Computed values

Q: What does r²SCAN+rVV10 give for trigonal TiTe$_2$(0001) covered by body-centered tetragonal In(101)?
A: The work of separation is 0.552 J/m2, the shortest nearest-neighbor distance across the interface is 3.21 Å and the CPD is -0.997 eV.

Task: estimate the r²SCAN with HSE06 band edges result for a NbSi$_2$/Ga$_2$AsP(001) stack (remark: this method failed a lab check: a barrier's change between two contacts on one III–V crystal; this method failed a lab check: a barrier's change between two nitrides or other such compounds on Si or Ge).
Answer: n-type Schottky barrier height 1.15 eV and p-type Schottky barrier height 0.654 eV

Q: What does r²SCAN+rVV10 give for I4/mmm TiAl3(112) on Pm-3m YbHg(110)?
A: The work of separation is 2.11 J/m2, the shortest nearest-neighbor distance across the interface is 2.74 Å and the CPD is 0.746 eV.

Q: What does r²SCAN+rVV10 with HSE06 band edges give for a vertical InOCl/WSe$_2$ heterostructure of monolayers?
A: The ΔE$_c$ (InOCl relative to WSe$_2$) is -0.914 eV.

Q: What does r²SCAN+rVV10 with HSE06 band edges give for trigonal CaCd$_2$P$_2$(0001) grown on rhombohedral Al$_2$O$_3$(0001)?
A: The ΔE$_v$ (CaCd$_2$P$_2$ relative to Al$_2$O$_3$) is 2.73 eV and the ΔE$_c$ (CaCd$_2$P$_2$ relative to Al$_2$O$_3$) is -3.85 eV.

Task: estimate the r²SCAN+rVV10 with HSE06 band edges result for cubic Li$_2$Se(110) grown on orthorhombic CaTiO$_3$(100).
Answer: ΔE$_v$ (Li$_2$Se relative to CaTiO$_3$) 2.03 eV and ΔE$_c$ (Li$_2$Se relative to CaTiO$_3$) 1.78 eV

Task: estimate the r²SCAN+rVV10 with HSE06 band edges result for Fm-3m PbSe(110) on R-3m SrCN2(11-20).
Answer: ΔE$_v$ (PbSe relative to SrCN$_2$) 1.41 eV and ΔE$_c$ (PbSe relative to SrCN$_2$) -2.68 eV

Task: estimate the HSE06 with spin–orbit coupling result for ZnS0.1875Te0.8125/MgSe0.875Te0.125 on ZnTe(001).
Answer: ΔE$_c$ (MgSe$_{0.875}$Te$_{0.125}$ relative to ZnS$_{0.1875}$Te$_{0.8125}$) 0.0434 eV, ΔE$_v$ (ZnS$_{0.1875}$Te$_{0.8125}$ relative to MgSe$_{0.875}$Te$_{0.125}$) 1.20 eV, calculated energy gap of ZnS$_{0.1875}$Te$_{0.8125}$ 1.78 eV and calculated energy gap of MgSe$_{0.875}$Te$_{0.125}$ 3.03 eV

Q: What does r²SCAN+rVV10 give for cubic ZnGa$_2$O$_4$(100) covered by CsCl-type PrCd(100)?
A: The shortest nearest-neighbor distance across the interface is 2.25 Å.

Q: What does r²SCAN+rVV10 give for Im-3m W(110) on P4/mmm FePt(100)?
A: The work of separation is 4.93 J/m2, the shortest nearest-neighbor distance across the interface is 2.61 Å and the CPD is 0.290 eV.

Task: estimate the r²SCAN+rVV10 with HSE06 band edges result for rock-salt CdO(100) grown on trigonal SiO$_2$(01$\bar{1}$1).
Answer: ΔE$_v$ (CdO relative to SiO$_2$) 1.92 eV and ΔE$_c$ (CdO relative to SiO$_2$) -5.07 eV

Task: estimate the HSE06 with spin–orbit coupling result for the In$_{0.3125}$Al$_{0.4375}$Ga$_{0.25}$N/Al$_x$Ga$_{1-x}$N (x = 0.3125) heterojunction grown on ZnO(10$\bar{1}$0).
Answer: calculated energy gap of Al$_{0.3125}$Ga$_{0.6875}$N 3.51 eV